According to HSE06 on r2SCAN geometries, the 108 O atoms in a-In-Ga-O (cation ratio In:Ga = 1:2) (defect-free, quenched sample 6) (remark: such values missed their lab check; a learned potential made the glass) has an overall mean magnitude of the ¹⁷O NMR quadrupolar coupling C_Q of 4.84 MHz, a mean abs(C_Q) of ¹⁷O (84 sites, O–metal CN = 3) of 5.32 MHz and a mean abs(C_Q) of ¹⁷O (22 sites, O–metal CN = 4) of 2.86 MHz.
According to HSE06 on r2SCAN geometries, the 96 O atoms in amorphous In-Ga-Zn-O (In:Ga:Zn = 5:1:3) (defect-free, quenched sample 6) (remark: such values missed their lab check; a learned potential made the glass) has an overall mean magnitude of the ¹⁷O NMR quadrupolar coupling C_Q of 3.23 MHz, a mean abs(C_Q) of ¹⁷O (26 sites, O–metal CN = 3) of 4.77 MHz, a mean abs(C_Q) of ¹⁷O (67 sites, O–metal CN = 4) of 2.66 MHz and a mean abs(C_Q) of ¹⁷O (3 sites, O–metal CN = 5) of 2.63 MHz.